r2SCAN+rVV10 run on Zn3In2Ge3Te9 in P3m1 finished: net moment = 0.00 μB/atom
r2SCAN meta-GGA run on MnPt2Cu in P4/mmm finished: net moment = 0.00 μB/atom
r2SCAN meta-GGA run on gamma-Ag₂WO₄ in #227 finished: net moment = 0.00 μB/atom
r2SCAN+U run on Ba₁₅EuNi₁₆O₃₂ in #25 (remark: the magnetic order is undecided) finished: net moment = 0.11 μB/atom
r2SCAN meta-GGA run on AlF in #216 finished: net moment = 0.00 μB/atom
PBE0 run on KNa₅Ba₃O₆ in #11 finished: net moment = 0.00 μB/atom
r2SCAN meta-GGA run on TmTa₂Pt₁₅Sn₂ in #139 (remark: 4f moments left out) finished: net moment = 0.00 μB/atom
r2SCAN meta-GGA run on Os₇Si₈ in #146 finished: net moment = 0.00 μB/atom
r2SCAN meta-GGA run on Cu₃WAsSe₃ in #160 finished: net moment = 0.00 μB/atom
r2SCAN meta-GGA run on Li2ZnSi in P63/mmc finished: net moment = 0.00 μB/atom
r2SCAN meta-GGA run on LuFeB₂ in #62 finished: net moment = 0.00 μB/atom
r2SCAN meta-GGA run on Sr2Ru3O12 in C2/c (remark: the magnetic order is undecided) finished: net moment = 0.00 μB/atom